Calculated properties

We ran DFT-PBEsol on KCuH2 [I-42d] and found that its cell volume per atom is 13.1 Å^3/atom.
When Li2Nb2Se3S [P3m1] is calculated with DFT-r2SCAN, the cell volume per atom is 17.6 Å^3/atom.
We ran r2SCAN+SOC on RhIn2 [Fm-3m] and found that its cell volume per atom is 21.1 Å^3/atom.
We ran DFT-r2SCAN on Mo3FeAl2C2 [Cm] (remark: doubtful: a missing or small moment may come from starting with too little spin, or none) and found that its cell volume per atom is 12.6 Å^3/atom.
We ran MACE-MPA-0 (machine-learned potential) on Hf3InP [Cmcm] and found that its cell volume per atom is 20.7 Å^3/atom.
When Nb3Pd [Cmmm] is calculated with CHGNet 0.3.0 (machine-learned potential), the cell volume per atom is 17.5 Å^3/atom.
We ran EAM (force field) on Fe2PtNi [I4/mmm] and found that its cell volume per atom is 11.8 Å^3/atom.
When Mg4Zn3HgF8 [R-3m] is calculated with DFT-r2SCAN, the cell volume per atom is 16.2 Å^3/atom.